First-principles data

Q: What does mBEEF give for InGaAl2Sb3As in Cm?
A: The heat of formation is -0.3 eV/atom.

Q: What does optB88-vdW give for trigonal VMoN2 in No. 149?
A: The heat of formation is -0.9 eV/atom.

Q: What does PET-OMat-S (machine-learned potential) give for monoclinic CdSnS2 in No. 12?
A: The heat of formation is -0.5 eV/atom.

Task: estimate the PET-MAD-S 1.6 (machine-learned potential) result for triclinic Au4Se4IBr3 in No. 1.
Answer: heat of formation -0.2 eV/atom

Task: estimate the MS0 result for rhombohedral magnesium metagermanate (MgGeO3) in No. 155.
Answer: heat of formation -2.3 eV/atom
Experimentally, MgGeO3 (phase not stated) has a formation enthalpy of -1208.3 kJ/mol, or -2.5046 eV/atom (298 K).

Task: estimate the hybrid DFT (HSE06) result for monoclinic In2AlGa3As4Sb2 in No. 8.
Answer: heat of formation -0.3 eV/atom

Task: estimate the PET-MAD-S 1.6 (machine-learned potential) result for hexagonal YRh3B2 in No. 191.
Answer: heat of formation -0.8 eV/atom

Task: estimate the rev-vdW-DF2 result for monoclinic Cd2ScPd2 in No. 12.
Answer: heat of formation -0.5 eV/atom

Task: estimate the optB88-vdW result for cubic W3P in No. 223.
Answer: heat of formation 0.2 eV/atom

Q: What does hybrid DFT (HSE06) give for orthorhombic Sc4MgZn3Sn4 in No. 44?
A: The heat of formation is -0.5 eV/atom.

Q: What does DFT-PBEsol give for stannite Cu2CdGeSe4 in I-42m?
A: The heat of formation is -0.3 eV/atom.

Q: What does PET-OMat-S (machine-learned potential) give for rhombohedral KRhTe2 in No. 166?
A: The heat of formation is -0.6 eV/atom.

Task: estimate the hybrid DFT (HSE06) result for trigonal CdSbP in No. 156 (remark: doubtful: it includes the strain energy of another functional's geometry).
Answer: heat of formation 0.2 eV/atom

Q: What does DFT (LDA) give for Ta2NbWRu2 in Cmmm (remark: doubtful: it includes the strain energy of another functional's geometry)?
A: The heat of formation is -0.2 eV/atom.

Task: estimate the PET-MAD-S 1.6 (machine-learned potential) result for trigonal GaB5P6 in No. 157.
Answer: heat of formation -0.4 eV/atom

Q: What does DFT-PBEsol give for LaRh3Ga2 in P6/mmm?
A: The heat of formation is -0.8 eV/atom.

Task: estimate the rSCAN result for In2Al2PBi3 in P3m1 (remark: doubtful: it includes the strain energy of another functional's geometry).
Answer: heat of formation -0.1 eV/atom

Q: What does hybrid DFT (HSE06) give for tetragonal TiIrAl5 in No. 123?
A: The heat of formation is -0.6 eV/atom.

Q: What does MACE-MPA-0 (machine-learned potential) give for cubic MgNi3S4 in No. 215?
A: The heat of formation is -0.3 eV/atom.

Q: What does PET-MAD-S 1.6 (machine-learned potential) give for tetragonal lithium indium selenide (LiInSe2) in No. 115?
A: The heat of formation is -1.0 eV/atom.

Task: estimate the DFT-PBEsol result for rhombohedral Sn4Ge3Pb3 in No. 160.
Answer: heat of formation 0.2 eV/atom

Task: estimate the PET-MAD-S 1.6+D3(BJ) (machine-learned potential) result for CdZnSeTe in I212121.
Answer: heat of formation -0.7 eV/atom

Q: What does PET-OMat-S (machine-learned potential) give for hexagonal Ta2P in No. 189?
A: The heat of formation is -0.6 eV/atom.

Q: What does DFT (r2SCAN) give for tetragonal CaPdAl6 in No. 123?
A: The heat of formation is -0.4 eV/atom.